Calculated properties

According to PBEsol, TaMnCrS6 [Cm] (remark: doubtful: it includes the strain energy of another functional's geometry) has an E_mix (ref. TaMn2S6 and TaCr2S6, both C2/m) of -10.49 meV atom⁻¹.